InP, Co_In / r2SCAN+rVV10 with HSE06 band edges (remark: further charges may be stable) / unpaired electrons (charge +2) 0.00 / unpaired electrons (charge 0) 2 / unpaired electrons (charge -1) 3
Ba2BiInS5 [Cmc21, no. 36], V_Bi / r2SCAN+rVV10 with HSE06 band edges (remark: further charges may be stable) / transition level above valence band (+3/+1) 0.33 eV / transition level below conduction band (+3/+1) 1.94 eV / transition level above valence band (+1/-3) 1.03 eV / transition level below conduction band (+1/-3) 1.24 eV
V5CrSi2 [P-4m2, no. 115], (110) surface, terminated by 2 Si over 2 V and, on the other side, terminated by 2 V over VCr / r²SCAN / mean surface energy 2.69 J/m² / mean tensile surface stress averaged over directions 1.7 N/m
Zn3SeS2 [Cc], F on Se's site, in the growth that favours it most / r2SCAN with HSE06 band edges / formation energy with Fermi level in mid gap 1.12 eV
PbTaS2 [P63/mmc, no. 194], (10-10) surface, terminated by a half-occupied layer of Pb2S4 over Ta / r²SCAN / outer atoms move out from slab middle (Pb) 0.23 Å
Cu2GaAlSe2S2 [C2, no. 5], (110) surface, terminated by Cu over S, Cu, Se and Al and, on the other side, terminated by Se over Ga / r²SCAN / mean surface energy 0.49 J/m² / mean tensile surface stress averaged over directions -0.1 N/m
TiBi2 [Fddd, no. 70], isolated Ga solute atom / r²SCAN (remark: it replaces Bi) / heat of solution at saturation 0.67 eV / change of volume -9.5 Å³ per solute atom
Pt2In3 [P-3m1, no. 164], In–Pt exchange defect, charge: 0 / r²SCAN / energy to exchange two nearby atoms 2.43 eV
SrRu2O8 [R-3, no. 148] / r²SCAN / volume 16 Å³/atom
Ni2Mn3O8 [C2/m, no. 12], (110) surface, terminated by O over O and Ni, from the bulk band edges / r2SCAN+U / ionization potential 6.8 eV
TaOI2 [C2/m, no. 12] / r2SCAN+rVV10 with HSE06 band edges (remark: only lower bounds) / p type limit above valence band 0.16 eV / n type limit below conduction band -0.89 eV
zinc-blende ZnS [F-43m, no. 216], H_i-Ag_Zn / r²SCAN / binding energy (positive if they attract) (Ag_Zn(0) + H_i(+1) → Ag_Zn–H_i(+1)) 0.67 eV / binding energy (positive if they attract) (Ag_Zn(-1) + H_i(+1) → Ag_Zn–H_i(0)) 1.11 eV / binding energy (positive if they attract) (Ag_Zn(-1) + H_i(-1) → Ag_Zn–H_i(-2)) -0.46 eV
ZrTiInN [P-3m1, no. 164], (0001) surface, terminated by Zr over N and, on the other side, terminated by In over Ti / r²SCAN / mean surface energy 1.92 J/m² / mean tensile surface stress averaged over directions 1.4 N/m
CuAu-type InGaAs2, C_As, alloy in an ordered configuration / HSE / net spin moment (charge -1) 0 μB
CuMg2InS4 [I-42m, no. 121], Mg_In, under the most favorable growth conditions for the defect / r2SCAN with HSE06 band edges (remark: further charges may be stable) / formation energy with Fermi level in mid gap 0.45 eV
Ba4Cu2O7 [P21/c], (001) surface, ending in O over Ba, O and Cu, from the bulk band edges / HSE / electron affinity 2.7 eV
La2O3 [P-3m1], Si migration by the vacancy mechanism, hexagonal, on La's site, paired with a vacancy of La, charge -2 / HSE (remark: The lowest form's or the saddle's largest moves, in the smaller cell and then in HSE06, add up to over 0.8 Å, so HSE06's value is less sure) / migration barrier (within the (0 0 1) plane) 2.21 eV / top of the highest hop in which the guest moves 2.21 eV
Ag2S [Cmcm, no. 63], (010) surface, terminated by S over Ag, from the bulk band edges / r²SCAN / electron affinity 4.6 eV [experiment: Ag2S (P21/c): electron affinity = 3.66 eV]
Ag3SiSe4 [I-42m], (101) surface, ending in Ag over Se / r2SCAN+rVV10 / work function 5.3 eV
CoNiAl2 [P4/mmm], (100) surface, ending in CoNi over 2 Al / r²SCAN / work function 4.5 eV
RuAsTe [P21/c, no. 14], Se_Te, under the most favorable growth conditions for the defect / r2SCAN with HSE06 band edges / formation energy with Fermi level at valence band top (charge 0) 0.22 eV
K2AgSbS4 [Pnn2, no. 34], Ag_K, crystallographic site 2a located at 0, 0, 0 / r2SCAN+rVV10 with HSE06 band edges (remark: further charges may be stable) / transition level above valence band (0/-2) 1.73 eV / transition level below conduction band (0/-2) 0.47 eV
Si, P_Si-As_Si / HSE / binding energy (positive if they attract) (As_Si(+1) + P_Si(+1) → As_Si–P_Si(+2)) -0.80 eV / binding energy (positive if they attract) (As_Si(+1) + P_Si(+1) + e⁻ → As_Si–P_Si(+1)) -0.14 eV / binding energy (positive if they attract) (As_Si(+1) + P_Si(+1) + 2 e⁻ → As_Si–P_Si(0)) 0.28 eV
Ba2Sn3O8 [C2/m, no. 12], Sn_i / DD-RSH-CAM / transition level above valence band (+1/0) 5.14 eV / transition level below conduction band (+1/0) 0.38 eV
B1 MgS, V_S, under the most favorable growth conditions for the defect / r2SCAN with HSE06 band edges (remark: further charges may be stable) / formation energy with Fermi level in mid gap 0.48 eV
Ag6SiO4(SO4) [I41/amd, no. 141], (112) surface, terminated by Ag over AgO / r²SCAN / surface energy 0.6 J/m2
Ca3Ag4In2 [C2/m, no. 12], (20-1) surface, terminated by CaAg over Ag / r²SCAN / tensile surface stress averaged over directions 0.2 N/m
AgCu2TaSe4 [P-42m, no. 111], Se_i / r2SCAN+rVV10 with HSE06 band edges / transition level above valence band (+1/0) 0.35 eV / transition level below conduction band (+1/0) 1.96 eV / transition level above valence band (0/-1) 2.25 eV / transition level below conduction band (0/-1) 0.06 eV
stannite CuZn2GaS4, V_S^0, at the S-rich extreme / r²SCAN / formation energy 3.5 eV
stannite-type Cu2CdSiTe4, (101) surface, terminated by a half-occupied layer of Cd over Te, from the bulk band edges / r2SCAN+rVV10 / ionization potential 4.8 eV
Sr6YRh(BO3)6 [R-3, no. 148], (3-2-12) surface, terminated by O over O, O and O, from the bulk band edges / r²SCAN / electron affinity 2.5 eV
WMoSe4 [P-6m2, no. 187], Ni_W / r2SCAN+rVV10 with HSE06 band edges (remark: further charges may be stable) / transition level above valence band (+1/0) 0.21 eV / transition level below conduction band (+1/0) 1.21 eV / transition level above valence band (0/-1) 0.73 eV / transition level below conduction band (0/-1) 0.69 eV